First-principles data

r2SCAN on HSE06 geometries run on C-type O3Y2, defect pair of aluminum at the yttrium position and an oxygen monovacancy, charge +1, spin 1/2, on the Y site with 6 O at a mean 2.28 Å, about C1 symmetry, nucleus: Y with 5 O at 2.20 to 2.39 Å, 4.04 Å from the atom with the most spin (remark: hardly checked against measurements for such a metal; the orbital term is left out, and may be large; the isotropic part lacks core polarization) finished: ⁸⁹Y isotropic hyperfine coupling constant = -67.4 MHz, A_dip(⁸⁹Y) (A∥ = A_iso + 2A_dip) = -6.10 MHz
hybrid DFT (HSE06) run on HfO4Zr (Pc), yttrium at the hafnium position, polar orthorhombic phase, Hf and Zr in alternate (001) planes, charge +1, spin 1, about C1 symmetry, nucleus: Y with 7 O at 2.15 to 2.40 Å, part of the defect, 4.63 Å from the atom with the most spin (remark: a lower, rearranged state exists; the defect's images may have set the spin's place; the isotropic part lacks core polarization) finished: ⁸⁹Y isotropic hyperfine coupling constant = -1.25 MHz, A_dip(⁸⁹Y) (A∥ = A_iso + 2A_dip) = -0.51 MHz
r2SCAN on HSE06 geometries run on m-HfO2, defect pair of tin at the hafnium position and yttrium at the hafnium position, charge 0, spin 1/2, about C1 symmetry, nucleus: Y with 7 O at 2.15 to 2.39 Å, part of the defect, 4.5 Å from the atom with the most spin (remark: the isotropic part lacks core polarization) finished: ⁸⁹Y isotropic hyperfine coupling constant = -11.3 MHz, A_dip(⁸⁹Y) (A∥ = A_iso + 2A_dip) = -2.93 MHz
hybrid DFT (HSE06) run on zircon (O4SiZr), defect pair of aluminum at the silicon position and yttrium at the zirconium position, charge -1, spin 1/2, about Cs symmetry, nucleus: Y with 8 O at 2.18 to 2.41 Å, part of the defect, 2.3 Å from the atom with the most spin (remark: the isotropic part lacks core polarization) finished: ⁸⁹Y isotropic hyperfine coupling constant = 4.52 MHz, A_dip(⁸⁹Y) (A∥ = A_iso + 2A_dip) = 0.22 MHz